{"compound": "LaCrSbO₆", "space_group": "Cc", "method": "r²SCAN+U shifted to the HSE06 gap", "direct absorption edge (α = 1 μm⁻¹) [eV]": 2.90, "calculated onset–gap separation (E_onset − E_gap) [eV]": 0.10, "direct absorption edge (α = 10 μm⁻¹) [eV]": 3.82, "direct optical absorption coefficient α at λ = 589 nm [per μm]": 0.00, "ideal PCE at 0.5 μm absorber thickness (direct transitions only) [%]": 4.1}
{"compound": "AlCrS₃", "space_group": "Pnma", "method": "r²SCAN shifted to the HSE06 gap", "direct absorption edge (α = 1 μm⁻¹) [eV]": 3.16, "calculated onset–gap separation (E_onset − E_gap) [eV]": 0.19, "direct absorption edge (α = 10 μm⁻¹) [eV]": 3.38, "direct optical absorption coefficient α at λ = 589 nm [per μm]": 0.00, "ideal PCE at 0.5 μm absorber thickness (direct transitions only) [%]": 3.1}
{"compound": "CaH2P2O7", "space_group": "C2/c", "method": "r²SCAN shifted to the HSE06 gap", "direct absorption edge (α = 1 μm⁻¹) [eV]": 8.17, "calculated onset–gap separation (E_onset − E_gap) [eV]": 0.47, "direct absorption edge (α = 10 μm⁻¹) [eV]": 9.38, "direct optical absorption coefficient α at λ = 589 nm [per μm]": 0.00, "ideal PCE at 0.5 μm absorber thickness (direct transitions only) [%]": 0.0}
{"compound": "C₁₅H₁₈BrNO₄S", "space_group": "P2₁", "method": "r²SCAN+rVV10 shifted to the HSE06 gap", "direct absorption edge (α = 1 μm⁻¹) [eV]": 4.93, "calculated onset–gap separation (E_onset − E_gap) [eV]": 0.15, "direct absorption edge (α = 10 μm⁻¹) [eV]": 5.30, "direct optical absorption coefficient α at λ = 589 nm [per μm]": 0.00, "ideal PCE at 0.5 μm absorber thickness (direct transitions only) [%]": 0.0}
{"compound": "C₃H₁₂Ag₂Br₂N₆S₃", "space_group": "P2/c", "method": "r²SCAN+rVV10 shifted to the HSE06 gap", "direct absorption edge (α = 1 μm⁻¹) [eV]": 4.07, "calculated onset–gap separation (E_onset − E_gap) [eV]": 0.08, "direct absorption edge (α = 10 μm⁻¹) [eV]": 4.54, "direct optical absorption coefficient α at λ = 589 nm [per μm]": 0.00, "ideal PCE at 0.5 μm absorber thickness (direct transitions only) [%]": 0.0}
{"compound": "Zn2SiO4", "space_group": "I-42d", "method": "r²SCAN shifted to the HSE06 gap", "direct absorption edge (α = 1 μm⁻¹) [eV]": 4.99, "calculated onset–gap separation (E_onset − E_gap) [eV]": 0.25, "direct absorption edge (α = 10 μm⁻¹) [eV]": 5.87, "direct optical absorption coefficient α at λ = 589 nm [per μm]": 0.00, "ideal PCE at 0.5 μm absorber thickness (direct transitions only) [%]": 0.0}
{"compound": "FrSbF₆", "space_group": "R-3", "method": "r²SCAN shifted to the HSE06 gap", "direct absorption edge (α = 1 μm⁻¹) [eV]": 8.02, "calculated onset–gap separation (E_onset − E_gap) [eV]": 0.41, "direct absorption edge (α = 10 μm⁻¹) [eV]": 8.37, "direct optical absorption coefficient α at λ = 589 nm [per μm]": 0.00, "ideal PCE at 0.5 μm absorber thickness (direct transitions only) [%]": 0.0}
{"compound": "SbB3O6", "space_group": "C2", "method": "r²SCAN shifted to the HSE06 gap", "direct absorption edge (α = 1 μm⁻¹) [eV]": 5.85, "calculated onset–gap separation (E_onset − E_gap) [eV]": 0.53, "direct absorption edge (α = 10 μm⁻¹) [eV]": 5.88, "direct optical absorption coefficient α at λ = 589 nm [per μm]": 0.00, "ideal PCE at 0.5 μm absorber thickness (direct transitions only) [%]": 0.0}
{"compound": "CsRb₅Cl₆", "space_group": "C2/m", "method": "r²SCAN+rVV10 shifted to the HSE06 gap", "direct absorption edge (α = 1 μm⁻¹) [eV]": 6.33, "calculated onset–gap separation (E_onset − E_gap) [eV]": 0.02, "direct absorption edge (α = 10 μm⁻¹) [eV]": 7.15, "direct optical absorption coefficient α at λ = 589 nm [per μm]": 0.00, "ideal PCE at 0.5 μm absorber thickness (direct transitions only) [%]": 0.0}
{"compound": "InNbF₆", "space_group": "R-3", "method": "r²SCAN shifted to the HSE06 gap", "direct absorption edge (α = 1 μm⁻¹) [eV]": 3.81, "calculated onset–gap separation (E_onset − E_gap) [eV]": 0.00, "direct absorption edge (α = 10 μm⁻¹) [eV]": 3.91, "direct optical absorption coefficient α at λ = 589 nm [per μm]": 0.00, "ideal PCE at 0.5 μm absorber thickness (direct transitions only) [%]": 0.2}
{"compound": "Ca2TeO5", "space_group": "C2/c", "method": "r²SCAN shifted to the HSE06 gap", "direct absorption edge (α = 1 μm⁻¹) [eV]": 4.99, "calculated onset–gap separation (E_onset − E_gap) [eV]": 0.75, "direct absorption edge (α = 10 μm⁻¹) [eV]": 5.56, "direct optical absorption coefficient α at λ = 589 nm [per μm]": 0.00, "ideal PCE at 0.5 μm absorber thickness (direct transitions only) [%]": 0.0}
{"compound": "Tl₃ErI₆", "space_group": "C2", "method": "r²SCAN+rVV10 shifted to the HSE06 gap", "remark": "4f levels left out", "direct absorption edge (α = 1 μm⁻¹) [eV]": 3.76, "calculated onset–gap separation (E_onset − E_gap) [eV]": 0.52, "direct absorption edge (α = 10 μm⁻¹) [eV]": 3.89, "direct optical absorption coefficient α at λ = 589 nm [per μm]": 0.00, "ideal PCE at 0.5 μm absorber thickness (direct transitions only) [%]": 0.6}
{"compound": "C₂₀H₁₄ClNO₃", "space_group": "P-1", "method": "r²SCAN+rVV10 shifted to the HSE06 gap", "direct absorption edge (α = 1 μm⁻¹) [eV]": 3.39, "calculated onset–gap separation (E_onset − E_gap) [eV]": 0.01, "direct absorption edge (α = 10 μm⁻¹) [eV]": 3.40, "direct optical absorption coefficient α at λ = 589 nm [per μm]": 0.00, "ideal PCE at 0.5 μm absorber thickness (direct transitions only) [%]": 1.7}
{"compound": "abhurite (Sn₂₁O₆(OH)₁₄Cl₁₆)", "method": "r²SCAN shifted to the HSE06 gap", "direct absorption edge (α = 1 μm⁻¹) [eV]": 4.00, "calculated onset–gap separation (E_onset − E_gap) [eV]": 0.03, "direct absorption edge (α = 10 μm⁻¹) [eV]": 4.23, "direct optical absorption coefficient α at λ = 589 nm [per μm]": 0.00, "ideal PCE at 0.5 μm absorber thickness (direct transitions only) [%]": 0.0}
{"compound": "Cs₂Ca₃Cl₈", "space_group": "C2/m", "method": "r²SCAN+rVV10 shifted to the HSE06 gap", "direct absorption edge (α = 1 μm⁻¹) [eV]": 6.75, "calculated onset–gap separation (E_onset − E_gap) [eV]": 0.17, "direct absorption edge (α = 10 μm⁻¹) [eV]": 7.43, "direct optical absorption coefficient α at λ = 589 nm [per μm]": 0.00, "ideal PCE at 0.5 μm absorber thickness (direct transitions only) [%]": 0.0}
{"compound": "C14H10O2", "space_group": "P-1", "method": "r²SCAN+rVV10 shifted to the HSE06 gap", "direct absorption edge (α = 1 μm⁻¹) [eV]": 3.11, "calculated onset–gap separation (E_onset − E_gap) [eV]": 0.28, "direct absorption edge (α = 10 μm⁻¹) [eV]": 3.73, "direct optical absorption coefficient α at λ = 589 nm [per μm]": 0.00, "ideal PCE at 0.5 μm absorber thickness (direct transitions only) [%]": 3.8}
{"compound": "Pb₂(BO₃)F", "space_group": "P6₃/m", "method": "r²SCAN shifted to the HSE06 gap", "direct absorption edge (α = 1 μm⁻¹) [eV]": 4.47, "calculated onset–gap separation (E_onset − E_gap) [eV]": 0.03, "direct absorption edge (α = 10 μm⁻¹) [eV]": 4.77, "direct optical absorption coefficient α at λ = 589 nm [per μm]": 0.00, "ideal PCE at 0.5 μm absorber thickness (direct transitions only) [%]": 0.0}
{"compound": "C₈H₁₆O₄", "space_group": "I4", "method": "r²SCAN+rVV10 shifted to the HSE06 gap", "direct absorption edge (α = 1 μm⁻¹) [eV]": 8.67, "calculated onset–gap separation (E_onset − E_gap) [eV]": 0.57, "direct absorption edge (α = 10 μm⁻¹) [eV]": 9.02, "direct optical absorption coefficient α at λ = 589 nm [per μm]": 0.00, "ideal PCE at 0.5 μm absorber thickness (direct transitions only) [%]": 0.0}
{"compound": "C₁₇H₁₇N₃O", "space_group": "P2₁", "method": "r²SCAN+rVV10 shifted to the HSE06 gap", "direct absorption edge (α = 1 μm⁻¹) [eV]": 4.50, "calculated onset–gap separation (E_onset − E_gap) [eV]": 0.01, "direct absorption edge (α = 10 μm⁻¹) [eV]": 4.50, "direct optical absorption coefficient α at λ = 589 nm [per μm]": 0.00, "ideal PCE at 0.5 μm absorber thickness (direct transitions only) [%]": 0.0}
{"compound": "C₆H₄O₄N₂·2H₂O", "space_group": "P-1", "method": "r²SCAN+rVV10 shifted to the HSE06 gap", "direct absorption edge (α = 1 μm⁻¹) [eV]": 4.03, "calculated onset–gap separation (E_onset − E_gap) [eV]": 0.12, "direct absorption edge (α = 10 μm⁻¹) [eV]": 4.54, "direct optical absorption coefficient α at λ = 589 nm [per μm]": 0.00, "ideal PCE at 0.5 μm absorber thickness (direct transitions only) [%]": 0.0}
{"compound": "Ba₃AgBiO₆", "space_group": "R-3c", "method": "r²SCAN shifted to the HSE06 gap", "direct absorption edge (α = 1 μm⁻¹) [eV]": 3.28, "calculated onset–gap separation (E_onset − E_gap) [eV]": 0.56, "direct absorption edge (α = 10 μm⁻¹) [eV]": 4.22, "direct optical absorption coefficient α at λ = 589 nm [per μm]": 0.00, "ideal PCE at 0.5 μm absorber thickness (direct transitions only) [%]": 2.3}
{"compound": "Mg₁₄ZnCoO₁₆", "space_group": "Pmmm", "method": "r²SCAN+U shifted to the HSE06 gap", "direct absorption edge (α = 1 μm⁻¹) [eV]": 5.76, "calculated onset–gap separation (E_onset − E_gap) [eV]": 1.19, "direct absorption edge (α = 10 μm⁻¹) [eV]": 6.45, "direct optical absorption coefficient α at λ = 589 nm [per μm]": 0.00, "ideal PCE at 0.5 μm absorber thickness (direct transitions only) [%]": 0.0}
{"compound": "Al(NO₃)(SeO₄)·7H₂O", "space_group": "P-1", "method": "r²SCAN+rVV10 shifted to the HSE06 gap", "direct absorption edge (α = 1 μm⁻¹) [eV]": 6.74, "calculated onset–gap separation (E_onset − E_gap) [eV]": 0.83, "direct absorption edge (α = 10 μm⁻¹) [eV]": 6.79, "direct optical absorption coefficient α at λ = 589 nm [per μm]": 0.00, "ideal PCE at 0.5 μm absorber thickness (direct transitions only) [%]": 0.0}
{"compound": "ZnF₂·2H₂O", "space_group": "C2/m", "method": "r²SCAN+rVV10 shifted to the HSE06 gap", "direct absorption edge (α = 1 μm⁻¹) [eV]": 7.13, "calculated onset–gap separation (E_onset − E_gap) [eV]": 0.37, "direct absorption edge (α = 10 μm⁻¹) [eV]": 8.79, "direct optical absorption coefficient α at λ = 589 nm [per μm]": 0.00, "ideal PCE at 0.5 μm absorber thickness (direct transitions only) [%]": 0.0}
{"compound": "CdAu₂O₄", "space_group": "I4₁/a", "method": "r²SCAN shifted to the HSE06 gap", "direct absorption edge (α = 1 μm⁻¹) [eV]": 3.11, "calculated onset–gap separation (E_onset − E_gap) [eV]": 0.14, "direct absorption edge (α = 10 μm⁻¹) [eV]": 4.13, "direct optical absorption coefficient α at λ = 589 nm [per μm]": 0.00, "ideal PCE at 0.5 μm absorber thickness (direct transitions only) [%]": 3.5}
{"compound": "C₉H₁₄N₂O₂S₂", "space_group": "P-1", "method": "r²SCAN+rVV10 shifted to the HSE06 gap", "direct absorption edge (α = 1 μm⁻¹) [eV]": 4.00, "calculated onset–gap separation (E_onset − E_gap) [eV]": 0.40, "direct absorption edge (α = 10 μm⁻¹) [eV]": 4.39, "direct optical absorption coefficient α at λ = 589 nm [per μm]": 0.00, "ideal PCE at 0.5 μm absorber thickness (direct transitions only) [%]": 0.1}
{"compound": "C₃₀H₃₀N₈O₆", "space_group": "P-1", "method": "r²SCAN+rVV10 shifted to the HSE06 gap", "direct absorption edge (α = 1 μm⁻¹) [eV]": 3.56, "calculated onset–gap separation (E_onset − E_gap) [eV]": 0.03, "direct absorption edge (α = 10 μm⁻¹) [eV]": 3.62, "direct optical absorption coefficient α at λ = 589 nm [per μm]": 0.00, "ideal PCE at 0.5 μm absorber thickness (direct transitions only) [%]": 1.0}
{"compound": "NaErO₂", "space_group": "C2/c", "method": "r²SCAN shifted to the HSE06 gap", "remark": "4f levels left out", "direct absorption edge (α = 1 μm⁻¹) [eV]": 5.89, "calculated onset–gap separation (E_onset − E_gap) [eV]": 0.02, "direct absorption edge (α = 10 μm⁻¹) [eV]": 6.47, "direct optical absorption coefficient α at λ = 589 nm [per μm]": 0.00, "ideal PCE at 0.5 μm absorber thickness (direct transitions only) [%]": 0.0}
{"compound": "Mn₂ZrF₈", "space_group": "I-4", "method": "r²SCAN+U shifted to the HSE06 gap", "direct absorption edge (α = 1 μm⁻¹) [eV]": 6.42, "calculated onset–gap separation (E_onset − E_gap) [eV]": 0.55, "direct absorption edge (α = 10 μm⁻¹) [eV]": 6.89, "direct optical absorption coefficient α at λ = 589 nm [per μm]": 0.00, "ideal PCE at 0.5 μm absorber thickness (direct transitions only) [%]": 0.0}
{"compound": "RbSrMoF6", "space_group": "Imma", "method": "r²SCAN+U shifted to the HSE06 gap", "direct absorption edge (α = 1 μm⁻¹) [eV]": 5.44, "calculated onset–gap separation (E_onset − E_gap) [eV]": 1.84, "direct absorption edge (α = 10 μm⁻¹) [eV]": 7.74, "direct optical absorption coefficient α at λ = 589 nm [per μm]": 0.00, "ideal PCE at 0.5 μm absorber thickness (direct transitions only) [%]": 0.0}
{"compound": "ZnBeSi₂O₆", "space_group": "Ibam", "method": "r²SCAN shifted to the HSE06 gap", "direct absorption edge (α = 1 μm⁻¹) [eV]": 6.85, "calculated onset–gap separation (E_onset − E_gap) [eV]": 0.84, "direct absorption edge (α = 10 μm⁻¹) [eV]": 7.92, "direct optical absorption coefficient α at λ = 589 nm [per μm]": 0.00, "ideal PCE at 0.5 μm absorber thickness (direct transitions only) [%]": 0.0}
{"compound": "NaPbB₅O₉", "space_group": "P2₁/c", "method": "r²SCAN shifted to the HSE06 gap+SOC", "direct absorption edge (α = 1 μm⁻¹) [eV]": 5.54, "calculated onset–gap separation (E_onset − E_gap) [eV]": 0.03, "direct absorption edge (α = 10 μm⁻¹) [eV]": 5.66, "direct optical absorption coefficient α at λ = 589 nm [per μm]": 0.00, "ideal PCE at 0.5 μm absorber thickness (direct transitions only) [%]": 0.0}